{"formula": "Sr2MnZn2As2O2", "sg": "I4/mmm", "case": "(103) surface", "xc": "r2SCAN meta-GGA", "work function [eV]": 2.06}
{"formula": "(311)-oriented Sc2OsRh surface", "sg": "Fm-3m", "xc": "r2SCAN meta-GGA", "work function [eV]": 3.53}
{"formula": "SrHfAs2", "sg": "R-3m", "case": "(10-14) surface", "xc": "r2SCAN meta-GGA", "work function [eV]": 3.73}
{"formula": "Hf2AlSi2", "sg": "P4/mbm", "case": "(100) surface", "xc": "r2SCAN meta-GGA", "work function [eV]": 4.30}
{"formula": "Sc2In3", "sg": "P4/m", "case": "(210) surface", "xc": "r2SCAN meta-GGA", "work function [eV]": 3.95}
{"formula": "(110)-oriented FeSi-type PtAl surface", "xc": "DFT-LDA", "work function [eV]": 4.77}
{"formula": "(013)-oriented ZrPdGa2 surface", "sg": "Pnma", "xc": "r2SCAN meta-GGA", "work function [eV]": 4.35}
{"formula": "(11-20)-oriented Ir3InGa2 surface", "sg": "P-3m1", "xc": "r2SCAN meta-GGA", "work function [eV]": 4.95}
{"formula": "Pd8AgAu2", "sg": "C2/m", "case": "(010) surface", "xc": "r2SCAN meta-GGA", "work function [eV]": 5.12}
{"formula": "(100)-oriented MoGe2 surface", "sg": "Pnma", "xc": "r2SCAN meta-GGA", "work function [eV]": 4.85}
{"formula": "(201)-oriented La3RhIr surface", "sg": "C2/m", "xc": "r2SCAN meta-GGA", "work function [eV]": 2.46}
{"formula": "(101)-oriented NaMoN2 surface", "sg": "Pbca", "xc": "r2SCAN meta-GGA", "work function [eV]": 3.01}
{"formula": "(103)-oriented ZrTi2Co3 surface", "sg": "P4/mmm", "xc": "r2SCAN meta-GGA", "work function [eV]": 4.05}
{"formula": "(001)-oriented Y3Al4 surface", "sg": "Immm", "xc": "r2SCAN meta-GGA", "work function [eV]": 2.49}
{"formula": "(10-10)-oriented Ag5Ga surface", "sg": "P-62m", "xc": "r2SCAN+rVV10", "work function [eV]": 4.47}
{"formula": "(001)-oriented Ta5GaSn2 surface", "sg": "I4/mcm", "xc": "r2SCAN meta-GGA", "work function [eV]": 3.94}
{"formula": "(130)-oriented Sr3Bi2O surface", "sg": "Cmcm", "xc": "r2SCAN meta-GGA", "work function [eV]": 3.72}
{"formula": "(123)-oriented Ca6Pd5 surface", "sg": "Immm", "xc": "r2SCAN meta-GGA", "work function [eV]": 2.90}
{"formula": "(121)-oriented SrMg5Ge2 surface", "sg": "Immm", "xc": "r2SCAN meta-GGA", "work function [eV]": 3.64}
{"formula": "(10-10)-oriented Ta5Ge3B surface", "sg": "P6_3/mcm", "xc": "r2SCAN meta-GGA", "work function [eV]": 4.62}
{"formula": "Nb5Ru", "sg": "Cmmm", "case": "(041) surface", "xc": "r2SCAN meta-GGA", "work function [eV]": 3.64}
{"formula": "(111)-oriented Ti2WSi2 surface", "sg": "P4/mbm", "xc": "r2SCAN meta-GGA", "work function [eV]": 4.42}
{"formula": "La2RhAu", "sg": "P21/m", "case": "(11-2) surface", "xc": "r2SCAN meta-GGA", "work function [eV]": 2.96}
{"formula": "(110)-oriented β-NiZn surface", "sg": "Pm-3m", "xc": "r2SCAN+rVV10", "work function [eV]": 4.92}